## wurtzite AlN (P63mc), C on N's site next to Li on Al's site, charge 0, spin 1/2, about Cs symmetry, nucleus: N with 1 C at 1.55 Å and 3 Al at 1.87 to 2.04 Å, 1.55 Å from the atom with the most spin
PBEsol on HSE06 geometries results
remark: this charge is never the stable one
isotropic ¹⁴N hyperfine coupling a: -0.28 MHz
axial ¹⁴N hyperfine coupling b (A∥ = a + 2b): 5.15 MHz
quadrupole coupling eQVzz/h of ¹⁴N: 3.46 MHz
net spin on the atom (in its Voronoi cell): 0.098 electrons

## wurtzite GaN (P63mc), Fe on Ga's site next to Li on Ga's site, charge 0, spin 5/2, about C1 symmetry, nucleus: N with 1 Fe at 1.85 Å, 2 Ga at 1.95 to 1.96 Å and 1 Li at 2.15 Å, 1.85 Å from the atom with the most spin
HSE06 results
remark: the ground state is unsure; may be spin-contaminated
isotropic ¹⁴N hyperfine coupling a: 2.11 MHz
axial ¹⁴N hyperfine coupling b (A∥ = a + 2b): -5.12 MHz
quadrupole coupling eQVzz/h of ¹⁴N: 3.71 MHz
field-gradient asymmetry η: 0.32
net spin on the atom (in its Voronoi cell): -0.310 electrons
net s spin on the atom (in its PAW sphere): -0.002 electrons